- La₃Ge in Pm3̄m, cubic, (110) surface: GGA-PBE surface energy 0.65 J/m2
- β-W: GGA-PBE density 18.63 g/cm³, energy above competing phases 90 meV/atom, cohesive energy 8.31 eV/atom, states at Fermi level 0.34 per eV per atom; vs expt.: density 19 g/cm³ (β (A15)); W (Im-3m): cohesive energy 8.8 eV per atom (heat of atomization)
- CsAs₄O₆I in P6/mmm, hexagonal: HSE theoretical band gap 3.54 eV
- HgCo₂S₂ in I4/mmm, tetragonal, (001) surface: GGA-PBE surface energy 0.02 J/m2
- CaPtAl₄Si₂ in P3̄m1, trigonal, (101̄1) surface: r²SCAN surface energy 1.20 J/m2
- orthorhombic SmAlO₃, (112) surface: r²SCAN (remark: 4f levels left out) ionization energy 6.68 eV
- MgNiGa₂ in Cmcm, orthorhombic: r²SCAN net moment 0.00 μB/atom
- Si–30% Ge alloy with Ga and P concentrations of 10^19.6 and 10^16 cm⁻³ respectively, grown at 900 °C under a hydrogen partial pressure of 10^0 bar and post-annealed at 625 °C: HSE (25% exact exchange in Si, 33% in Ge) acceptor level 0.0389 eV